Q: What does DFT-r2SCAN give for BaMg4Ag (Pmma)?
A: The colour parameter L* is 86, the CIE 1976 a* coordinate is 0.00, the b* is 0.00 and the colour coordinate C* (CIELAB) is 0.00.

Q: What does r2SCAN shifted to the HSE06 gap give for Ba3Ca3Mo2N8 (P2_12_12_1)?
A: The long-wavelength index of refraction is 2.36, the high-frequency relative permittivity is 5.56, the n at 589 nm is 2.49, the birefringence in the long-wavelength limit is 0.016, the birefringence (λ = 589 nm) is 0.021 and the V-number is 13.

Q: What does DFT-r2SCAN give for Mn3Pd2Au4 (P-1)?
A: The density of states at the Fermi energy including spin-orbit interaction is 0.32 per eV per atom.

Task: estimate the r2SCAN shifted to the HSE06 gap result for NaTaS3 (C2/c).
Answer: calculated onset energy in excess of the band gap E_g 0.01 eV, energy at which direct absorption first reaches 10 per micrometre 2.31 eV, α_dir(589 nm) 0.00 per μm and maximum theoretical PV efficiency for a 0.5-micrometer-thick absorber (direct absorption only) 17.4 %

Q: What does r2SCAN+rVV10 shifted to the HSE06 gap give for BaCu2P2Se6 (P-1)?
A: The refractive index at 589 nm at 49° to the c axis is 2.74, the RI at 589 nm (vibration direction 31° from a) is 2.91 and the real part of the refractive index at 589 nm with the electric field 32° off the b axis is 3.45.

Q: What does DFT-r2SCAN give for Mg3PN (P4/mbm)?
A: The average Bader charge of Mg is 1.67 e, the average Bader charge of P is -2.48 e and the average Bader charge of N is -2.53 e.

Task: estimate the DFT-r2SCAN result for Sr2Ag3Zn4Sn (P-4m2).
Answer: average Bader volume of Sr 20.0 Å^3, average Bader volume of Ag 25.3 Å^3, average Bader volume of Zn 19.3 Å^3 and average Bader volume of Sn 27.9 Å^3

Task: estimate the DFT-r2SCAN result for MnNiAs4 (P2/m).
Answer: average Bader charge of Mn 0.80 e, average Bader charge of Ni 0.14 e and average Bader charge of As -0.23 e

Q: What does DFT-r2SCAN give for Y2Pd4Ga3Ge (P-4m2)?
A: The EFG V_zz (Y) is 3.85 ×10²¹ V/m², the asymmetry parameter of the electric field gradient at Y is 0.45, the EFG V_zz (Ge) is -5.50 ×10²¹ V/m², the asymmetry parameter of the electric field gradient at Ge is 0.00, the Ge quadrupolar coupling magnitude is 26.1 MHz and the highest NQR transition frequency for Ge is 4.35 MHz.

Q: What does r2SCAN+rVV10 give for Li2NpSn3Se6 (C2/m)?
A: The energy above the convex hull is 48 meV atom⁻¹, the cohesion energy is 3.86 eV per atom, the mass per unit volume is 5.96 g/cm^3 and the formation energy with SOC is -0.949 eV per atom.

Q: What does DFT-r2SCAN give for Y2Pt4Zn3Al (P-4m2)?
A: The ε_1 at 633 nm is -9.5 and the ε_2 at 633 nm is 14.

Q: What does DFT-r2SCAN give for LaY3Co (C2/m)?
A: The formation energy from the elements is -0.03 eV per atom.

Q: What does DFT-r2SCAN give for Ce2(CN2)NBr (Cmmm)?
A: The hole effective mass along the b axis is 7.7 mₑ, the hole effective mass along the c axis is 17 mₑ and the hole effective mass along the a axis is 23 mₑ.

Q: What does r2SCAN+U give for BaMnF4 (Cmc2_1)?
A: The electron effective mass m* is 0.57 mₑ.

Q: What does DFT-r2SCAN give for Nb6MnGa (Pm-3)?
A: The average Bader charge of Nb is 0.26 e, the average Bader charge of Mn is -0.58 e and the average Bader charge of Ga is -0.98 e.

Q: What does DFT-r2SCAN give for Ag6AuBi (P4/mmm)?
A: The formation energy from the elements is 0.03 eV per atom.